PBE+D3(BJ) run on Hf2Se3Te (P3m1), on the lattice of Pt2Se3Te (remark: doubtful) finished: c-axis Drude plasma frequency = 1.413 eV, ρλ along the c-axis = 101.0 10⁻¹⁶ Ω m²